Simulation summary

DFT-PBEsol run on TiZn2Ge (P4/mmm) finished: density of states within about 0.2 eV of the Fermi level = 0.334 states/eV per atom, mean Fermi velocity = 6.046 10⁵ m/s